Simulation summary

[r2SCAN with HSE06 band edges] NaTa3O8 (Ibam), chlorine at the oxygen position, site 8j at 0.01 0.83 0, in the growth that favours it most (remark: further charges may be stable): E_form (E_F at midgap) = -0.01 eV
[r2SCAN meta-GGA] ScAl3N4 (Cm), neutral aluminum vacancy, site 2a at 0.75 0 0.42, Al-rich: energy of formation = 9.01 eV
[r2SCAN meta-GGA] Ru0.25Fe0.75Al6 (Cmcm), substitutionally disordered alloy: average ruthenium–aluminum nearest-neighbour (NN) separation = 2.57 Å, average iron–aluminum nearest-neighbour (NN) separation = 2.52 Å
[r2SCAN meta-GGA] Ti3AlC (Pm-3m), dilute Co dopant (remark: it replaces Al): enthalpy of solution at saturation = 0.82 eV, ΔV on adding the solute = -2.7 Å³ per solute atom, impurity moment μ_imp = 1.9 Bohr magnetons
[r2SCAN meta-GGA] YAuAl (Pnma), (001) facet, Al-terminated, with Au beneath: Δz of surface Al (positive away from the slab center) = 0.00 Å
[HSE06 hybrid DFT] SiC (F-43m), Mo migration by the interstitial mechanism, 3C, charge 0: migration barrier for 3D diffusion = 2.73 eV
[r2SCAN+rVV10] C7H5LaO7S (P-1), (010) facet, O-terminated, with 2 H beneath: Δz of surface O (positive away from the slab center) = -0.20 Å
[r2SCAN+rVV10 with HSE06 band edges] BiSe2 (C2/m), arsenic at the selenium position, site 4i at 0.42 0 0.04, in the growth that favours it most (remark: further charges may be stable): E_form (E_F at midgap) = 0.96 eV